Calculated properties

Task: estimate the r2SCAN meta-GGA result for orthorhombic PbMg₂ZnSeTe₃ (space group Amm2, orthorhombic).
Answer: density 5.989 g/cm³, mean distance to the nearest neighbour 2.751 Å, lattice constant a 4.285 Å, lattice constant b 11.44 Å, lattice constant c 8.854 Å and mean distance from the Pb site to its 4 nearest neighbours 3.073 Å

Task: estimate the rVV10 result for HfTe2 (space group P63mc) (remark: without LO-TO splitting).
Answer: top optical phonon 174 cm-1

Q: What does r2SCAN meta-GGA give for orthorhombic Ag₂InGaO₄ (space group Pmma, orthorhombic)?
A: The mean electron mass is 0.32 m_e.

Task: estimate the r²SCAN+D3(BJ) result for double perovskite Ba₂MgMoO₆.
Answer: volume 13.1 Å³/atom

Task: estimate the HSE06 hybrid DFT result for monoclinic Ag₂MnSiS₃Se (space group Cm, monoclinic).
Answer: volume 22.6 Å³/atom

Q: What does SG4 give for orthorhombic NbNi₂ (space group Fmmm, orthorhombic)?
A: The density of states within about 0.4 eV of the Fermi level is 0.619 states/eV per atom.

Task: estimate the HSE06 hybrid DFT result for orthorhombic K₂TlCl₃ (space group Immm, orthorhombic) ((100) in-plane biaxial strain of +1.5%).
Answer: computed smallest direct gap 4.945 eV, energy relative to the unstrained cell 1.384 meV/atom and mean in-plane stress, positive in tension 0.440 GPa

Q: What does r2SCAN meta-GGA give for tetragonal FeIr₄ (space group I4/m, tetragonal) (remark: not the ground state)?
A: The volume is 13.9 Å³/atom.